Calculated properties

We ran vdW-DF-C09 on a (101̄0)-oriented surface of Rh₇Ni₂ [P3̄1m] (7.9 Å thick) and found that its work function is 4.46 eV.